First-principles data

When Hf₃Ti₂B₈N (P6̄m2) is calculated with DFT (r2SCAN), the formation energy is -1.15 eV per atom.